First-principles data

1. orthorhombic HfO₈W₂Zr (C222): r2SCAN (remark: doubtful: it includes the strain energy of another functional's geometry) mixing enthalpy with respect to I4̄m2 HfWO₄ and I4̄m2 ZrWO₄ -5.683 meV per atom
2. monoclinic BiSbTe₃ (C2/m): PBE+D3(BJ) unit-cell edge length a 20.21 Å, lattice constant b 4.327 Å, lattice parameter c 7.505 Å, mass density 7.279 g/cm³, mean nearest-neighbor separation 3.044 Å, lattice angle β of the conventional cell 97.07 degrees